W$_{3}$MoCr$_{4}$N$_{8}$ (P-3m1) by DFT (PBE) (remark: doubtful) => calculated bandgap 0.00 eV
ZrHfSeS$_{3}$, isolated sheet by DFT (PBE) => calculated bandgap 0.68 eV
hexagonal GeSb2Te4 (R-3m), sheet, 1 layer by r2SCAN meta-GGA => calculated bandgap 0.86 eV
InS (R3m) by DFT-LDA => calculated bandgap 0.49 eV; vs expt.: InS (orthorhombic, Pnnm): band gap 1.9 eV
TiBr3 (R-3), sheet, 1 layer by optB88-vdW => calculated bandgap 0.00 eV
Ga3P2As (P3m1), (11-20) surface, 5.8 Å film by HSE06@PBE => calculated bandgap 0.90 eV
CsCl, (110)-oriented slab, thickness ≈ 8 Å, Tl substituted for the outermost Cs by DFT (PBE) => calculated bandgap 2.34 eV
Ga3AlAs3Sb (Cm) by HSE06@PBE => calculated bandgap 1.05 eV